Computed values

1. SiCl adsorbed on Si-terminated tetragonal WSi₂(112), surface cell area 1.24 nm²: r2SCAN+rVV10//rev-vdW-DF2 (remark: not checked against measurements; the surface itself rearranges; at best metastable in rev-vdW-DF2) adlayer energy of formation normalized per adsorbate, 9.6 adsorbates per nm², reference gases SiH₄, HCl and H₂ -1.08 eV